1. AgCu2Al (P3m1): PW91 (remark: doubtful) mean density of states in a window of roughly ±0.4 eV centred on EF 0.252 states/eV per atom
2. Cu2TiP2Cl2 (Fmm2), on the lattice of Cu2SiP2Cl2: PBE+D3(BJ) average nearest-neighbor distance 2.195 Å, avg. NN distance at the Ti site (4 neighbors) 2.283 Å
3. Zr2NSe (R-3m, rhombohedral): SevenNet-0 (machine-learned potential) compression modulus 155 GPa
4. MgIn3 (Pm-3m, cubic): PBEsol V/N 24 Å^3/atom
5. ordered MgS0.6Se0.4 (R3m, rhombohedral): PET-MAD-S 1.6 (machine-learned potential) Voigt–Reuss–Hill shear modulus 19.70 GPa, VRH Young's modulus 52.60 GPa, C11 86.29 GPa, C12 39.61 GPa, C13 33.46 GPa, C33 92.10 GPa
6. ScCoNiSi3 (I4/mmm, tetragonal): PBE net magnetic moment μ 0.0 μB per atom
7. RbTiOSe (Pmm2, orthorhombic): SevenNet-0 (machine-learned potential) (remark: doubtful: it relaxed to a cell whose proportions differ from the given one's by over 8%) Voigt–Reuss–Hill shear modulus 10.00 GPa, VRH Young's modulus 27.37 GPa, polycrystalline Poisson's ratio ν (Hill average) 0.368, longitudinal sound velocity vl (polycrystalline) 3.613 km s⁻¹, shear sound speed (polycrystalline) 1.649 km s⁻¹, Debye temperature from elastic constants 187.3 K
8. Li2Sr (Fd-3m, cubic): LDA mean density of states in a window of roughly ±0.2 eV centred on EF 1.019 states/eV per atom
9. LaBiSc2O6 (P-3m1, trigonal): r²SCAN hole effective mass (harmonic mean over directions) 1.595 mₑ
10. GeSi7 (R3), -3% biaxial strain in the (0001) plane: Tersoff (force field) V/N 18 Å^3/atom
11. CuZnO2 (P-4m2, tetragonal): PBEsol (remark: doubtful: it includes the strain energy of another functional's geometry) formation energy per atom -0.9 eV atom⁻¹
12. fcc cobalt: PBE net magnetic moment μ 1.7 μB per atom; vs measured: saturation moment per atom = 1.753 μB (fcc, 0 K)